formula; symmetry; system; theory; lowest Γ-point phonon frequency excluding acoustic modes (imaginary reported as negative) [1/cm]
Sb6GaP3As4; R3m; on the lattice of In6GaP3As4; DFT-PBEsol; -34.54